{"formula": "CNb2Sn MAX phase", "xc": "DFT-r2SCAN", "lowest optical phonon at the zone centre (negative if imaginary) [cm⁻¹]": 75.68}
{"formula": "GaInSe2", "case": "sheet", "xc": "DFT (LDA)", "lowest optical phonon at the zone centre (negative if imaginary) [cm⁻¹]": 45.64}